First-principles data

compound, symmetry, functional, remark, energy of mixing from BiSeI and BiSeBr in the Pnma structure [meV/atom]
Bi₄Br₃ISe₄, "Pm, #6", HSE06 hybrid DFT, doubtful: it includes the strain energy of another functional's geometry, 2.102